1. CdI2-type silicon disulfide: diffusion Monte Carlo on cohesion (with LDA's fixed nodes, against r²SCAN+rVV10) cohesive energy correction ΔE<sub>coh</sub> from diffusion quantum Monte Carlo -0.20 eV per atom
2. SiAs<sub>4</sub>Se<sub>8</sub> (P-4): diffusion Monte Carlo on cohesion (with LDA's fixed nodes, against r²SCAN+rVV10) cohesive energy correction ΔE<sub>coh</sub> from diffusion quantum Monte Carlo -0.14 eV per atom
3. BaSeF (Cmce): diffusion Monte Carlo on cohesion (with LDA's fixed nodes, against r²SCAN+rVV10) cohesive energy correction ΔE<sub>coh</sub> from diffusion quantum Monte Carlo -0.14 eV per atom
4. cubic Ca<sub>3</sub>AsN: diffusion Monte Carlo on cohesion (with LDA's fixed nodes, against r²SCAN) cohesive energy correction ΔE<sub>coh</sub> from diffusion quantum Monte Carlo -0.26 eV per atom
5. Sr<sub>3</sub>MgO<sub>4</sub> (Amm2): diffusion Monte Carlo on cohesion (with LDA's fixed nodes, against r²SCAN) cohesive energy correction ΔE<sub>coh</sub> from diffusion quantum Monte Carlo -0.11 eV per atom
6. Ca<sub>3</sub>AlAs<sub>3</sub> (Pnma): diffusion Monte Carlo on cohesion (with LDA's fixed nodes, against r²SCAN) cohesive energy correction ΔE<sub>coh</sub> from diffusion quantum Monte Carlo -0.20 eV per atom
7. RbSbS<sub>3</sub> (P2<sub>1</sub>): diffusion Monte Carlo on cohesion (with LDA's fixed nodes, against r²SCAN+rVV10) cohesive energy correction ΔE<sub>coh</sub> from diffusion quantum Monte Carlo -0.10 eV per atom
8. arsenic pentaselenide (As<sub>2</sub>Se<sub>5</sub>) (P2<sub>1</sub>/c): diffusion Monte Carlo on cohesion (with LDA's fixed nodes, against r²SCAN) cohesive energy correction ΔE<sub>coh</sub> from diffusion quantum Monte Carlo -0.08 eV per atom
9. LiPN<sub>2</sub> (I-42d): diffusion Monte Carlo on cohesion (with LDA's fixed nodes, against r²SCAN+rVV10) cohesive energy correction ΔE<sub>coh</sub> from diffusion quantum Monte Carlo -0.08 eV per atom
10. CaSb2F8 (C2): diffusion Monte Carlo on cohesion (with LDA's fixed nodes, against r²SCAN+rVV10) cohesive energy correction ΔE<sub>coh</sub> from diffusion quantum Monte Carlo -0.11 eV per atom
11. anhydrite III (calcium sulphate) (P6<sub>2</sub>22): diffusion Monte Carlo on cohesion (with LDA's fixed nodes, against r²SCAN) cohesive energy correction ΔE<sub>coh</sub> from diffusion quantum Monte Carlo -0.09 eV per atom
12. beta-K2SO4-type cesium selenate: diffusion Monte Carlo on cohesion (with LDA's fixed nodes, against r²SCAN) cohesive energy correction ΔE<sub>coh</sub> from diffusion quantum Monte Carlo 0.01 eV per atom
13. LiHC<sub>2</sub>O<sub>2</sub> (P2<sub>1</sub>/c): diffusion Monte Carlo on cohesion (with LDA's fixed nodes, against r²SCAN+rVV10) cohesive energy correction ΔE<sub>coh</sub> from diffusion quantum Monte Carlo -0.03 eV per atom
14. yttrium aluminum monoclinic (Y<sub>4</sub>Al<sub>2</sub>O<sub>9</sub>) (P2<sub>1</sub>/c): diffusion Monte Carlo on cohesion (with LDA's fixed nodes, against r²SCAN) cohesive energy correction ΔE<sub>coh</sub> from diffusion quantum Monte Carlo -0.01 eV per atom
15. AsTeBr (C2/m): diffusion Monte Carlo on cohesion (with LDA's fixed nodes, against r²SCAN+rVV10) cohesive energy correction ΔE<sub>coh</sub> from diffusion quantum Monte Carlo -0.16 eV per atom
16. SrYScTe<sub>4</sub> (Pnma): diffusion Monte Carlo on cohesion (with LDA's fixed nodes, against r²SCAN+rVV10) cohesive energy correction ΔE<sub>coh</sub> from diffusion quantum Monte Carlo -0.04 eV per atom
17. β-LiAsSe<sub>2</sub>: diffusion Monte Carlo on cohesion (with LDA's fixed nodes, against r²SCAN+rVV10) cohesive energy correction ΔE<sub>coh</sub> from diffusion quantum Monte Carlo -0.17 eV per atom
18. Cs2Se (Pnma): diffusion Monte Carlo on cohesion (with LDA's fixed nodes, against r²SCAN) cohesive energy correction ΔE<sub>coh</sub> from diffusion quantum Monte Carlo 0.11 eV per atom
19. Na<sub>3</sub>BeH<sub>5</sub> (I4/mcm): diffusion Monte Carlo on cohesion (with LDA's fixed nodes, against r²SCAN) cohesive energy correction ΔE<sub>coh</sub> from diffusion quantum Monte Carlo -0.02 eV per atom
20. Y<sub>6</sub>MgSi<sub>2</sub>Se<sub>14</sub> (P3): diffusion Monte Carlo on cohesion (with LDA's fixed nodes, against r²SCAN) cohesive energy correction ΔE<sub>coh</sub> from diffusion quantum Monte Carlo 0.14 eV per atom
21. Ba<sub>2</sub>P<sub>7</sub>Cl (P2<sub>1</sub>/m): diffusion Monte Carlo on cohesion (with LDA's fixed nodes, against r²SCAN) cohesive energy correction ΔE<sub>coh</sub> from diffusion quantum Monte Carlo -0.04 eV per atom
22. MgBeSi2P4 (I-4): diffusion Monte Carlo on cohesion (with LDA's fixed nodes, against r²SCAN) cohesive energy correction ΔE<sub>coh</sub> from diffusion quantum Monte Carlo -0.05 eV per atom
23. Ba<sub>2</sub>SiSe<sub>3</sub>S (P2<sub>1</sub>/m): diffusion Monte Carlo on cohesion (with LDA's fixed nodes, against r²SCAN+rVV10) cohesive energy correction ΔE<sub>coh</sub> from diffusion quantum Monte Carlo -0.19 eV per atom
24. Ca<sub>2</sub>As<sub>3</sub> (P2/c): diffusion Monte Carlo on cohesion (with LDA's fixed nodes, against r²SCAN) cohesive energy correction ΔE<sub>coh</sub> from diffusion quantum Monte Carlo -0.17 eV per atom